DFT results

compound	space group	system	theory	work function [eV]
CaMg₄Au₂	#136	(211) facet	r²SCAN	3.6
SrCaZn	#129	(104) facet	r²SCAN	2.8
HfTaRe	#74	(211) facet	r²SCAN	3.9
TcZnSn4	I4/mcm	(100) surface	r²SCAN	4.5
TiGaGe	#63	(131) facet	r²SCAN	4.2
Mn₂FeGe₃	#65	(221) facet	r²SCAN	4.5
PrAgAl₂	#166	(112̄0) facet	r²SCAN	4.1
L10 MnGa	-	(110) facet	r2SCAN+rVV10	4.5
LaMg₄Ag₂	#139	(310) facet	r²SCAN	3.3
ScHf₂Sb	#63	(010) facet	r²SCAN	2.8
RuRh₄	#166	(011̄5) facet	r²SCAN	5.1
Y₄BiS₂	#63	(023) facet	r²SCAN	3.1
Ti₃Co₅	#65	(110) facet	r²SCAN	4.2
Sc₅SbTe₅	#12	(101) facet	r²SCAN	3.8
Rh₂In₅	#12	(112̄) facet	r2SCAN+rVV10	4.2
Pd₆Si	#63	(100) facet	r²SCAN	4.5
Pr₁₂Ni₆Ge	#204	(111) facet, non-spin-polarized	r²SCAN	3.0
Ti₆TlBi	#200	(111) facet	r²SCAN	3.7
Zr₃Al₂O	#213	(211) facet	r²SCAN	3.4
Mg₅Zn₆	#65	(111) facet	r²SCAN	3.8
V2CAs	P63/mmc	(10-10) surface	r²SCAN	4.7
YSc4O	Cmcm	(150) surface	r²SCAN	3.6
HfAu	#123	(101) facet	r²SCAN	4.3
Y₄AlN₃	#194	(213̄0) facet	r²SCAN	2.5